Simulation summary

crystal & case & method & remark & result \\
\hline
gaseous W(O)H2⁻ & doublet, anion of: dihydridooxotungsten & ωB97X-D3(BJ) & a ground state's spin is unsure & W–O distance 1.696 Å; distance from central W to ligand H 1.780 Å; H–W–H valence angle 133 °; H–W–O angle 114 ° \\
amorphous Al2O3 with 7.2 OH per nm² & reaction O-H* + Mo(NtBu)2(NMe2)2 → O-Mo(NtBu)2(NMe2)* + HNMe2 (Mo(NtBu)2(NMe2)2 = bis(tert-butylimido)bis(dimethylamido)molybdenum) at a full inhibitor layer of butylphosphonic acid (bound by BuPO3H2 + OH* → PC4H10O3* + H2O; 5.4 per nm²), 1.11 nm² cell & HSE06-D3(BJ)//r2SCAN+rVV10 & not checked against measurements; from a constrained structure, not a true saddle; one patch of a glass that a learned potential made; the reference layer relaxed to a lower form; the slab has a lower form & energy of the transition state with respect to the separated reactants 17.63 eV; ΔE‡ shift of the TS level by the inhibitor (inhibited − uninhibited, best site on each) 18.83 eV \\